{"compound": "amorphous In2O3", "system": "nearest metal to an H on metal at interstitial H (charge -1)", "method": "r2SCAN ΔSCF", "remark": "not checked against measurements; a learned potential made the glass; without the cell's charged background, about 0.2 eV higher per unit of positive charge; some sites aren't minima in HSE06; some sites include a lasting rearrangement of the glass; most sites probably have a lower form", "average In 3d binding energy shift for 28 sites occupied by In, with respect to the In average in the defect-free film [eV]": -0.14, "lowest shift in In 3d core-electron binding energy (ΔCEBE) among 28 indium sites, measured from the indium mean in the defect-free film [eV]": -0.51, "In 3d core-level binding energy shift relative to the In average in the defect-free film (maximum over 28 sites where the atom is In) [eV]": 0.30, "In 3d core-level binding energy shift relative to the In average in the defect-free film, averaged over the 8 sites bonded to 4 O and 1 H [eV]": -0.09, "In 3d core-level binding energy shift relative to the In average in the defect-free film, averaged over the 16 sites bonded to 5 O and 1 H [eV]": -0.21, "In 3d core-level binding energy shift relative to the In average in the defect-free film, averaged over the 3 sites bonded to 6 O and 1 H [eV]": 0.04}
{"compound": "amorphous In-Ga-Zn oxide (In:Ga:Zn = 2:1:2)", "system": "In atom (neighbours O at 2.04, 2.09, 2.09 and 2.10 Å; nearest metal Zn at 3.18 Å), defect-free, quenched sample 5", "method": "r2SCAN ΔSCF", "remark": "not checked against measurements; a learned potential made the glass", "EB(In 3d) − ⟨EB(In 3d, defect-free film)⟩ [eV]": 0.46}
{"compound": "amorphous 5:1:6 indium-gallium-zinc oxide", "system": "In atom (with a share of the trapped electrons; neighbours O at 2.17, 2.17, 2.18 and 2.48 Å; nearest metal Zn at 2.59 Å; 2.36 Å from the defect) at an O vacancy holding one H (charge -1; as H on metal; the missing O was bonded to 2 In and 2 Zn; nearest metals Zn at 2.0 Å, In at 2.0 Å, Zn at 2.2 Å, In at 2.4 Å and Zn at 3.1 Å)", "method": "LAK ΔSCF on r2SCAN geometries", "remark": "not checked against measurements; a learned potential made the glass; it may ionize in a larger cell; metals trap two of the electrons, and in HSE06 such forms are almost never as stable as charge +1; without the cell's charged background, about 0.2 eV higher per unit of positive charge", "EB(In 3d) − ⟨EB(In 3d, defect-free film)⟩ [eV]": -0.60}
{"compound": "CuAu-I ordered In0.5Ga0.5As", "system": "Pt_{Ga}, In and Ga in alternate (001) planes (the real alloy is mostly random), charge -1, atom: In with 4 As at 2.63 to 2.65 Å, 4.1 Å from the defect", "method": "r2SCAN ΔSCF", "remark": "such values missed their lab check, which had only other elements; one k-point can split like atoms by about 0.3 eV", "In 3d core-level shift relative to the perfect crystal [eV]": -0.29, "initial-state contribution to the In 3d core-level shift relative to the perfect crystal [eV]": -0.25, "screening contribution to the In 3d binding-energy shift with respect to the pristine crystal [eV]": -0.04}
{"compound": "amorphous 1:1:2 indium-gallium-zinc oxide", "system": "metal atom (of those within 4 Å) whose 1s level changes most at an O vacancy (charge +2)", "method": "HSE06 ΔSCF on r2SCAN geometries", "remark": "not checked against measurements; a learned potential made the glass; without the cell's charged background, about 0.2 eV higher per unit of positive charge; most sites include a lasting rearrangement of the glass", "average In 3d binding energy shift for 7 sites occupied by In, with respect to the In average in the defect-free film [eV]": 0.29, "lowest shift in In 3d core-electron binding energy (ΔCEBE) among 7 indium sites, measured from the indium mean in the defect-free film [eV]": -0.45, "In 3d core-level binding energy shift relative to the In average in the defect-free film (maximum over 7 sites where the atom is In) [eV]": 0.94}
{"compound": "amorphous 4:1:1 indium-gallium-zinc oxide", "system": "In atom (neighbours O at 2.18, 2.19, 2.30, 2.37 and 2.45 Å; H at 1.72 Å; nearest metal Ga at 3.10 Å; 1.72 Å from the defect) at an O vacancy with one H 3.2 Å away (charge -1; as H on metal; the missing O was bonded to 2 In, 1 Ga and 1 Zn; the metals nearest to the vacant site are Ga at 1.5 Å, In at 1.9 Å, In at 2.1 Å, Ga at 3.7 Å and In at 3.8 Å)", "method": "HSE06 ΔSCF on r2SCAN geometries", "remark": "not checked against measurements; a learned potential made the glass; it may ionize in a larger cell; metals trap two of the electrons, and in HSE06 such forms are almost never as stable as charge +1; includes a lasting rearrangement of the glass; without the cell's charged background, about 0.2 eV higher per unit of positive charge", "EB(In 3d) − ⟨EB(In 3d, defect-free film)⟩ [eV]": 0.00}
{"compound": "amorphous In-Zn mixed oxide with a molar In-to-Zn ratio of 5:1", "system": "In atom (neighbours O at 2.11, 2.14, 2.15, 2.23, 2.30 and 2.40 Å; nearest metal In at 3.21 Å), defect-free quenched configuration #5", "method": "HSE06 ΔSCF on r2SCAN geometries", "remark": "not checked against measurements; a learned potential made the glass", "EB(In 3d) − ⟨EB(In 3d, defect-free film)⟩ [eV]": -0.04}
{"compound": "a-Al2O3/a-In3GaZn2O8 stack", "system": "In atom (bonded to 5 O at 2.00 to 2.36 Å; 2.2 Å from the defect's centre; 0.2 Å into the amorphous Al2O3 from the interface) at an O vacancy (charge +2; 1.1 Å into the amorphous In3GaZn2O8 from the interface) in a stack", "method": "r2SCAN ΔSCF on HSE06 geometries", "remark": "atoms' shifts narrowly missed their lab check; one small model of the interface; includes a wider rearrangement of the stack", "ΔEB(In 3d) relative to the same atom in the defect-free system [eV]": 0.80}
{"compound": "amorphous In-Zn mixed oxide with a molar In-to-Zn ratio of 2:1", "system": "In atom (neighbours O at 2.12, 2.12, 2.16, 2.17, 2.18 and 2.26 Å; nearest metal In at 3.10 Å), defect-free quenched configuration #4", "method": "LAK ΔSCF on r2SCAN geometries", "remark": "not checked against measurements; a learned potential made the glass", "EB(In 3d) − ⟨EB(In 3d, defect-free film)⟩ [eV]": -0.33}
{"compound": "amorphous 2:1:3 indium-gallium-zinc oxide", "system": "In atom (neighbours O at 2.04, 2.15, 2.22 and 2.24 Å; H at 1.78 Å; nearest metal Ga at 3.07 Å; 1.78 Å from the defect) at an O vacancy holding one H (charge -1; as H on metal; the missing O was bonded to 2 In and 1 Ga; nearest metals In at 1.9 Å, Ga at 1.9 Å, In at 2.4 Å, Zn at 2.6 Å and Zn at 3.3 Å)", "method": "HSE06 ΔSCF on r2SCAN geometries", "remark": "not checked against measurements; a learned potential made the glass; it may ionize in a larger cell; metals trap two of the electrons, and in HSE06 such forms are almost never as stable as charge +1; without the cell's charged background, about 0.2 eV higher per unit of positive charge", "EB(In 3d) − ⟨EB(In 3d, defect-free film)⟩ [eV]": -0.43}
{"compound": "amorphous In-Ga oxide (In:Ga = 3:1)", "system": "In atom (neighbours O at 2.06, 2.13, 2.16 and 2.19 Å; H at 1.87 Å; nearest metal Ga at 3.14 Å; 1.87 Å from the defect) at interstitial H (charge -1; as H on metal; nearest metals In at 1.9 Å, In at 2.0 Å, Ga at 2.7 Å, In at 3.2 Å and In at 3.2 Å)", "method": "r2SCAN ΔSCF", "remark": "not checked against measurements; a learned potential made the glass; usually not the lowest form at this charge; includes a lasting rearrangement of the glass; without the cell's charged background, about 0.2 eV higher per unit of positive charge", "EB(In 3d) − ⟨EB(In 3d, defect-free film)⟩ [eV]": 0.04}
{"compound": "amorphous 3:1:1 indium-gallium-zinc oxide", "system": "In atom (neighbours O at 2.11, 2.15, 2.18, 2.21 and 2.36 Å; H at 1.84 Å; nearest metal Ga at 3.14 Å; 1.84 Å from the defect) at an O vacancy with one H 3.6 Å away (charge -1; as H on metal; the missing O was bonded to 3 In; the metals nearest to the vacant site are Ga at 1.7 Å, In at 1.7 Å, In at 2.3 Å, In at 3.1 Å and In at 3.1 Å)", "method": "LAK ΔSCF on r2SCAN geometries", "remark": "not checked against measurements; a learned potential made the glass; it may ionize in a larger cell; metals trap two of the electrons, and in HSE06 such forms are almost never as stable as charge +1; without the cell's charged background, about 0.2 eV higher per unit of positive charge", "EB(In 3d) − ⟨EB(In 3d, defect-free film)⟩ [eV]": -0.07}
{"compound": "amorphous In-Zn mixed oxide with a molar In-to-Zn ratio of 1:3", "system": "In atom (neighbours O at 2.09, 2.12, 2.22 and 2.31 Å; H at 1.75 Å; nearest metal In at 3.13 Å; 1.75 Å from the defect) at an O vacancy holding two H (charge +2; as one H on metal and a hydroxyl; the missing O was bonded to 3 In and 1 Zn; nearest metals Zn at 1.7 Å, In at 2.0 Å, In at 2.6 Å, In at 3.0 Å and In at 3.6 Å)", "method": "HSE06 ΔSCF on r2SCAN geometries", "remark": "not checked against measurements; a learned potential made the glass; without the cell's charged background, about 0.2 eV higher per unit of positive charge", "EB(In 3d) − ⟨EB(In 3d, defect-free film)⟩ [eV]": -0.03}
{"compound": "amorphous In-Ga mixed oxide with a molar In-to-Ga ratio of 2:1", "system": "In atom (neighbours O at 2.05, 2.11, 2.18, 2.20, 2.26 and 2.58 Å; nearest metal Ga at 3.11 Å; 2.55 Å from the defect) at interstitial H (charge +1; as a hydroxyl; nearest metals In at 2.5 Å, In at 2.6 Å, Ga at 2.6 Å, In at 3.0 Å and In at 3.3 Å)", "method": "LAK ΔSCF on r2SCAN geometries", "remark": "not checked against measurements; a learned potential made the glass; without the cell's charged background, about 0.2 eV higher per unit of positive charge", "EB(In 3d) − ⟨EB(In 3d, defect-free film)⟩ [eV]": 0.25}
{"compound": "low-density a-InGaZnO4 (ρ = 5.53 g/cm³)", "system": "In atom (with a share of the trapped electrons; neighbours O at 2.14, 2.21, 2.22 and 2.36 Å; H at 1.96 Å; nearest metal Zn at 2.80 Å; 1.93 Å from the defect) at an O vacancy with one H 2.2 Å away (charge -1; as H on metal; the missing O was bonded to 2 In and 1 Ga; the metals nearest to the vacant site are In at 1.4 Å, In at 1.9 Å, Ga at 2.9 Å, Zn at 3.0 Å and Ga at 3.1 Å)", "method": "r2SCAN ΔSCF", "remark": "not checked against measurements; a learned potential made the glass; it may ionize in a larger cell; metals trap two of the electrons, and in HSE06 such forms are almost never as stable as charge +1; without the cell's charged background, about 0.2 eV higher per unit of positive charge", "EB(In 3d) − ⟨EB(In 3d, defect-free film)⟩ [eV]": -0.43}
{"compound": "amorphous 1:3:6 indium-gallium-zinc oxide", "system": "In atom (neighbours O at 2.06, 2.10, 2.14, 2.14 and 2.18 Å; nearest metal Zn at 3.01 Å), defect-free quenched configuration #7", "method": "LAK ΔSCF on r2SCAN geometries", "remark": "not checked against measurements; a learned potential made the glass", "EB(In 3d) − ⟨EB(In 3d, defect-free film)⟩ [eV]": 0.03}